DFT results

SnF<sub>4</sub> surface with (001) orientation, ligand transfer F* + Hhfac → hfac* + HF, which hands hfac to a top Sn atom (originally bonded to 6 F), 1.65 nm² cell by r2SCAN+rVV10 → transition-state Bader charge of the reacting Sn atom 2.85 e, transition-state Bader charge of the reacting F atom -0.79 e, transition-state Bader charge of the reacting H atom 0.74 e